the reaction SiHOH* → OH* + SiH* on Ru/Si-terminated CsCl-type RuSi(110) by rev-vdW-DF2 (remark: not checked against measurements) => reaction energy E_rxn, non-interacting separate adsorbates 0.84 eV
alpha-cristobalite SiO2 (101) surface carrying 4.9 × 10¹⁴ single silanols/cm², band of the O-H stretch of weakly hydrogen-bonded OH bonded to Si (one mode per cell) at the reacting site before the step O-HfCl3* + H2S → O-HfCl2(SH)* + HCl (earlier: HfCl4 binds at O-H and loses Cl as HCl), 1.6 nm² cell by r2SCAN+rVV10 => mean bond length ⟨r⟩ of the stretching bonds 0.969 Å, Cartesian IFC between the bonded atoms in the bond direction 45.3 eV/Å², H···Cl hydrogen bond distance 2.26 Å
L21 LaAg2In, r2SCAN structure by DFT-HSE06 (remark: the lattice has imaginary phonons at 295 K in one or more functionals) => ⟨vF⟩ 7.66 ×10⁵ m/s
α-germanium, substitutional Bi (Bi_{Ge}) by DD-RSH-CAM + a hydrogenic model with r2SCAN's band mass (remark: an unsure finite-size correction; spin-orbit coupling matters here, and is left out; too shallow, from the light mass at Γ; this method missed its lab check) => charge-state transition level (+/0) referenced to the VBM 0.71 eV, charge-state transition level (+/0) under the CBM 0.00 eV [measured: Ge (Fd-3m): defect level below the conduction band 0.012 eV (for Bi, donor, impurity concentration below 5e15 cm-3)]
gaseous Zr(NH2)2(NMe2), name: diamido(dimethylamido)zirconium by ωB97M-V//ωB97X-D3(BJ) (remark: not checked against measurements) => vertical ionization energy 5.56 eV, first adiabatic ionization energy 5.50 eV, EA (adiabatic) 0.10 eV, vertical detachment energy of the anion 0.30 eV
the (11-24)[1-100] symmetric tilt grain boundary in hcp Ti by DFT-r2SCAN (remark: not checked against measurements; r2SCAN puts another bulk phase lower; may depend on the cell's size; the boundary is a wide layer) => work of separation relative to the crystal's relaxed free surfaces 3.69 J m⁻²
cyclo[CH2CH2CH2CHCH] adsorbed on Si-terminated Mo5Si3(110) by rev-vdW-DF2 (remark: this method missed its lab check on binding energies) => G_ads (harmonic), 10 Pa, 200 °C -0.15 eV, G_ads (harmonic), 10 Pa, 300 °C 0.14 eV, G_ads (harmonic), 10 Pa, 400 °C 0.42 eV
H-passivated Si0.75Ge0.25(001)-2×1, except at the reaction site, pseudomorphic to Si with −1.0% in-plane strain, reaction Cl* + H* → HCl(g) (recombinative desorption) at the two atoms of one dimer (Si-Cl and Ge-H), 2.36 nm² cell by r2SCAN+rVV10 (remark: one random arrangement of the alloy) => zero-point correction to ΔE_rxn, to the separated products -0.07 eV
cubic titanium mononitride [Fm-3m, #225], interstitial Ni (Ni_{i}) by DFT-r2SCAN (remark: not checked against measurements) => heat of solution of Ni from bulk nickel 6.12 eV
pair of neutral Mn and Cd atoms in vacuum, lowest electronic state found, spin-unrestricted by scalar-relativistic Hartree-Fock (remark: unlike r2SCAN's) => net number of unpaired electrons at 2 Å 7, net number of unpaired electrons at 2.2 Å 7
amorphous InGaZnO4 of low density (5.24 g/cm³), O atom (bonded to 1 In, 1 Ga and 2 Zn; 2.50 Å from the defect) at an O vacancy (charge +2; the missing O was bonded to 2 Ga and 1 Zn; nearest metals Ga at 1.8 Å, Ga at 2.0 Å, Zn at 2.3 Å, Zn at 3.0 Å and Zn at 3.7 Å) by DFT-r2SCAN (remark: such values missed their lab check; a learned potential made the glass; includes a lasting rearrangement of the glass) => ¹⁷O C_Q 2.65 MHz, quadrupole asymmetry parameter η 0.76
e + SO2F → O + SOF+ + 2e (dissociative ionization, gas phase) by PBE0-D3(BJ)//ωB97X-D3(BJ) (remark: not checked against measurements) => thermodynamic threshold energy at 0 K 13.64 eV
clean 2×1-reconstructed Si(001) surface with one Ge impurity just beneath the reaction site, reaction AsH3(g) → AsH2* + H* (dissociative adsorption) at the two atoms of one dimer (bare Si and bare Si), 2.36 nm² cell by r2SCAN+rVV10 (remark: this method missed its lab check on barriers) => energy barrier measured from the adsorbed state 0.58 eV, saddle-point energy relative to the separated reactants -0.45 eV, Ea,rev 2.10 eV
a-In–Ga–Zn–O with cation ratio In:Ga:Zn = 10:1:1, O atom (bonded to 3 In; to 4 In without the defect; 2.26 Å from the defect) at an O vacancy (charge +2; the missing O was bonded to 4 In; nearest metals In at 2.2 Å, In at 2.5 Å, In at 2.6 Å, In at 2.6 Å and In at 3.7 Å) by DFT-r2SCAN (remark: such values missed their lab check; a learned potential made the glass) => ¹⁷O C_Q 5.53 MHz, quadrupole asymmetry parameter η 0.48
gas-phase ion-pair formation e⁻ + CuCp(CNMe) → CuCp⁺ + CNMe⁻ (as loosely held pieces) + e⁻, CNMe: methyl isocyanide by r2SCAN-D4//ωB97X-D3(BJ) (remark: not checked against measurements) => thermodynamic threshold energy at 0 K 10.14 eV
amorphous In-Ga-Zn oxide (In:Ga:Zn = 2:1:2), O atom (bonded to 2 In, 1 Ga and 1 Zn; 2.90 Å from the defect) at an O vacancy holding one H (charge +1; as H on metal; the missing O was bonded to 2 In, 1 Ga and 1 Zn; nearest metals Zn at 1.9 Å, In at 2.2 Å, Ga at 2.4 Å, In at 2.6 Å and Zn at 3.1 Å) by DFT-r2SCAN (remark: not checked against measurements; a learned potential made the glass; without the cell's charged background, about 0.2 eV higher per unit of positive charge; with the core hole its sign may differ) => initial-state O 1s core-level shift (CLS) from the mean O binding energy in the defect-free film 0.44 eV, initial-state chemical shift of the O 1s XPS binding energy from the same atom's defect-free value -0.06 eV
N_O in amorphous Ga-Zn oxide (Ga:Zn = 5:1), at an O site originally bonded to Ga at 1.81 Å, Ga at 1.84 Å, Zn at 2.08 Å by HSE06 (relaxed in HSE06) (remark: a learned potential made the glass; not checked against measurements, and a related check on crystals missed; one site in one model) => effective correlation energy U 0.33 eV
C6H6* + O* → cyclo[CCHCHCHCHCH]* + OH* on the Mo(110) surface by optB88-vdW//rev-vdW-DF2 (remark: the same calculation in rev-vdW-DF2 missed its lab check) => activation energy relative to the separately adsorbed reactants 1.56 eV
dissociation of adsorbed SiH2I2 into adsorbed SiH2I and an adsorbed I atom on Si-terminated MnP-type RhSi(011) (axes b < a < c) by RPBE//rev-vdW-DF2 (remark: it probably has a faster way to split) => transition-state energy relative to the gas-phase reactant 0.92 eV
monoclinic (P21/c) ZrO2 with Sc on 12.5% of the cation sites and F on 6.25% of the anion sites, stress-free, one quasi-random Zr28Sc4O60F4 cell by DFT-r2SCAN (remark: not checked against measurements) => energy relative to the polar o-phase (Pca2_1) -47.8 meV per formula unit
trigonal divanadium nitride [P-31m, #162], one H atom captured by the V monovacancy, H next to 5 V and 2 N by RPBE on rescaled r2SCAN geometries (remark: not checked against measurements) => ZPE-uncorrected E_bind(H_i–vacancy) with attraction taken as positive 0.17 eV, trapping energy of interstitial hydrogen at the vacancy (positive if trapping is favourable, including r2SCAN zero-point energy) 0.16 eV
the gas-phase reaction Si(CH3)3(OC(CF3)(CHC(CF3)(O))) → Si(CH2)(CH3)(OC(CF3)(CHC(CF3)(O))) + CH4 by RPBE//PBE0-D3(BJ) (remark: the same calculation in ωB97M-V missed its lab check on main-group barriers) => single-step activation enthalpy at 298 K 319.9 kJ mol⁻¹
orthorhombic Ta3B4 [Immm, #71], r2SCAN structure, axes a < b < c by r2SCAN+SOC => ρλ along the a axis at constant λ 9.50 ×10⁻¹⁶ Ω m², (ρ₀λ)_b, constant mean free path 11.5 ×10⁻¹⁶ Ω m², ρ₀λ product along c (constant mean free path approximation) 13.4 ×10⁻¹⁶ Ω m², resistivity-mean free path product ρλ in the constant-λ approximation (from the orientationally averaged conductivity) 11.2 ×10⁻¹⁶ Ω m²
ZB gallium(III) arsenide, Be incorporated on the Ga sublattice (Be_{Ga}), charge -1 by r2SCAN + T-matrix (remark: not checked against measurements; the defect's scattering is probably a little low; a weak resonance can come from the cell's size) => ν_res for phonon scattering 3.6 THz